Computed values

PuBr3-type neodymium(III) bromide by r2SCAN+rVV10 → elastic stiffness C44 8.1 GPa, elastic stiffness C55 25.7 GPa, elastic stiffness C66 12.4 GPa
C4N5S3 [P-1] by r2SCAN+rVV10 → elastic stiffness C11 21.2 GPa, elastic stiffness C12 12.3 GPa, elastic stiffness C13 13.7 GPa, elastic stiffness C22 48.6 GPa, elastic stiffness C23 3.5 GPa, elastic stiffness C33 32.6 GPa
Sc2Rh2Ga3Ge [Cm] by r²SCAN → elastic stiffness C44 81.7 GPa, elastic stiffness C55 66.8 GPa, elastic stiffness C66 28.3 GPa, elastic stiffness C15 0.6 GPa, elastic stiffness C25 4.0 GPa, elastic stiffness C35 1.6 GPa
Sn3GeO8 [Immm] by r²SCAN → elastic stiffness C44 38.7 GPa, elastic stiffness C55 94.0 GPa, elastic stiffness C66 121 GPa
La2Au3Si [Fmmm] by r²SCAN → elastic stiffness C44 29.5 GPa, elastic stiffness C55 26.9 GPa, elastic stiffness C66 22.8 GPa
TaRuIrPt [Pmmm] by r²SCAN → elastic stiffness C11 495 GPa, elastic stiffness C12 240 GPa, elastic stiffness C13 228 GPa, elastic stiffness C22 518 GPa, elastic stiffness C23 194 GPa, elastic stiffness C33 534 GPa
ordered Hf0.5Zr1.5Ge [Fmm2] by r²SCAN → elastic stiffness C11 246 GPa, elastic stiffness C12 75.2 GPa, elastic stiffness C13 73.5 GPa, elastic stiffness C22 232 GPa, elastic stiffness C23 78.0 GPa, elastic stiffness C33 243 GPa
Ca2Zn [I4/mcm] by r²SCAN → elastic stiffness C11 45.6 GPa, elastic stiffness C12 24.1 GPa, elastic stiffness C13 15.9 GPa, elastic stiffness C33 48.2 GPa, elastic stiffness C44 13.0 GPa, elastic stiffness C66 15.0 GPa